HSE06 ΔSCF on r2SCAN+rVV10 geometries predicts that an I atom (bonded to Si of the surface) of reacted SiH2I2 (split into FH2ISi (with F from the slab, with no bond to the surface) and I (on Si)) on Si(100)-(2×1):F with F–Si–Si–F dimers (areal coverage of 0.85 per square nanometer) (remark: not checked against measurements; other products may be lower) has a core-level I 3d5/2 binding-energy shift (relative to I bonded to Si in gaseous SiH2I2) of -0.86 eV.